Simulation summary

adsorbed CH4 on Al/Co-terminated CoAl(110) was studied in rev-vdW-DF2, where its C–H bond length in the adsorbate equals 1.10 Å. SiH3CH3 adsorbed on Si-terminated IrSi(011) (axes b < a < c) precovered with 3.2 (Cp) per nm² (1.57 nm² cell) was studied in rev-vdW-DF2, where its C–H bond length in the adsorbate equals 1.10 Å, its C–Si bond length in the adsorbate equals 1.88 Å and its Si–H bond length in the adsorbate equals 1.50 Å. adsorbed Ta(CH3)3Cl on Si-terminated TaSi2(10-12) was studied in rev-vdW-DF2 (remark: some starts fell apart, so it may be short-lived), where its C–H bond length in the adsorbate equals 1.15 Å and its Ta–Cl bond length in the adsorbate equals 2.92 Å. Within rev-vdW-DF2, Ru(CH3CH)Cp(CO)2 adsorbed on Ru(10-15) (remark: some starts fell apart, so it may be short-lived) is found to have a C–H bond length in the adsorbate of 1.16 Å and a d_max(C-O) within the adsorbate of 1.29 Å. SiH3CH3 adsorbed on Si-terminated tetragonal MoSi2(112) was studied in rev-vdW-DF2, where its C–H bond length in the adsorbate equals 1.10 Å, its C–Si bond length in the adsorbate equals 1.88 Å and its d_max(Si-H) within the adsorbate equals 1.50 Å.